gaseous SnCl(NMe2)2 (name: chlorobis(dimethylamido)tin) was studied in ωB97M-V//ωB97X-D3(BJ) (remark: spin-contaminated), where its Sn 5p AO contribution to the ionized MO (vertical ionization) equals 15 %.